Simulation summary

Task: estimate the optB88-vdW//rev-vdW-DF2 result for N(CH$_{3}$)$_{2}$-precovered (3.9 nm⁻²), Si-terminated TaSi$_{2}$(10-12) with adsorbed Si$_{3}$H$_{8}$ (slab cell with a surface area of 1.53 nm²) (remark: the same calculation in rev-vdW-DF2 missed its lab check on clean surfaces; an adsorbed state may be short-lived; it may split as it lands; it binds differently on the clean surface).
Answer: adsorption energy penalty vs. the clean surface (positive = weaker binding) 0.41 eV

Q: What does GGA-PBEsol give for oxygen atoms inserted at random interstitial positions in cobalt monosilicide (P2$_{1}$3) (c = 6.2/100 per lattice site, FM starting guess)?
A: The density of states at the Fermi level is 0.34 states/(eV atom).